HfSnMoTe6 (No. 6) by r²SCAN+rVV10 => calculated density 7.25 g/cm³, formation energy with respect to competing phases 105 meV per atom, cohesive energy 3.86 eV per atom, density of states at the Fermi level 0.37 per eV per atom
Hf2B (No. 12) by r²SCAN => calculated density 12.37 g/cm³, formation energy with respect to competing phases 68 meV per atom, cohesive energy 6.77 eV per atom, density of states at the Fermi level 0.42 per eV per atom
Ca9Ni24H29 (No. 65) by r²SCAN => calculated density 5.23 g/cm³, formation energy with respect to competing phases 31 meV per atom, cohesive energy 3.54 eV per atom
V8Ru16ZnGe7 (Fm-3m) by r²SCAN => calculated density 10.10 g/cm³, formation energy with respect to competing phases -21 meV per atom, cohesive energy 5.64 eV per atom, density of states at the Fermi level 0.47 per eV per atom
TiMoFe4 (No. 216) by r²SCAN => calculated density 7.75 g/cm³, formation energy with respect to competing phases 123 meV per atom, cohesive energy 4.82 eV per atom, density of states at the Fermi level 1.00 per eV per atom
PtTi2Te4 (No. 12) by r²SCAN+rVV10 => calculated density 7.99 g/cm³, formation energy with respect to competing phases 133 meV per atom, cohesive energy 4.38 eV per atom, density of states at the Fermi level 0.43 per eV per atom
Cu2RuO3 (P-1) by r²SCAN => calculated density 6.70 g/cm³, formation energy with respect to competing phases 43 meV per atom, cohesive energy 4.58 eV per atom, density of states at the Fermi level 0.14 per eV per atom
CsBaLaIrO6 (No. 216) by r²SCAN => calculated density 7.19 g/cm³, formation energy with respect to competing phases 9 meV per atom, cohesive energy 5.26 eV per atom
Mg3SnP2Se2 (No. 1) by r²SCAN+rVV10 => calculated density 3.36 g/cm³, formation energy with respect to competing phases 25 meV per atom, cohesive energy 3.59 eV per atom
Zr2RuIrB4 (No. 31) by r²SCAN => calculated density 9.34 g/cm³, formation energy with respect to competing phases 82 meV per atom, cohesive energy 6.99 eV per atom, density of states at the Fermi level 0.35 per eV per atom
MnCr5N3 (Cm), no spin by r²SCAN => calculated density 7.02 g/cm³, cohesive energy 4.09 eV per atom, density of states at the Fermi level 1.017 per eV per atom
Ti2MoCrB8 (R3m) by r²SCAN => calculated density 5.37 g/cm³, formation energy with respect to competing phases 21 meV per atom, cohesive energy 6.40 eV per atom, density of states at the Fermi level 0.30 per eV per atom
Bi2CuO6 (No. 14) by r²SCAN => calculated density 8.36 g/cm³, formation energy with respect to competing phases 88 meV per atom, cohesive energy 3.66 eV per atom, density of states at the Fermi level 0.24 per eV per atom
BaNiN (Pnma) by PBEsol => calculated density 5.95 g/cm³, formation energy with respect to competing phases 46 meV per atom, density of states at the Fermi level 0.65 per eV per atom
Si2Sb3 (No. 15) by r²SCAN+rVV10 => calculated density 5.18 g/cm³, formation energy with respect to competing phases 48 meV per atom, cohesive energy 3.56 eV per atom, density of states at the Fermi level 0.06 per eV per atom
AgTaSb2Te6 (No. 143) by r²SCAN+rVV10 => calculated density 7.23 g/cm³, formation energy with respect to competing phases 59 meV per atom, cohesive energy 3.36 eV per atom, density of states at the Fermi level 0.34 per eV per atom